Simulation summary

1. bare W(110), surface W atom (bonded to 10 W, and to 2 C of the adsorbate; 0.1 Å above the adsorbate-free surface's top heavy atom; one of 2 alike) beside intact adsorbed aniline, coverage 0.88 per nm²: r²SCAN+rVV10 smallest bond length d(W–W) 2.72 angstrom, max. W-W bond distance 3.22 angstrom, minimum substrate–adsorbate bond length d(W–C) 2.19 angstrom, longest W–C bond length to the adsorbate 2.57 angstrom